Calculated properties

| Compound | Symmetry | Case | Theory | Remark | ²⁷Al quadrupolar coupling constant [MHz] | net unpaired spin inside the atomic Voronoi polyhedron [electrons] |
|---|---|---|---|---|---|---|
| α-Al$_2$O$_3$ | R$\bar{3}$c | $\mathrm{C_{Al}}$–$\mathrm{V_{O}}$ center, charge 0, spin 1/2, about C1 symmetry, nucleus: Al with 6 O at 1.81 to 2.03 Å, 2.4 Å from the atom with the most spin | PBEsol on HSE06 geometries | this charge is never the stable one | -3.41 | 0.005 |